Simulation summary

1L CuGaP2S6 (CuInP2S6 prototype), uniform polarization reversal at fixed lattice / DFT-r2SCAN (remark: not checked against measurements) / switching barrier: 272.52 meV per 10-atom cell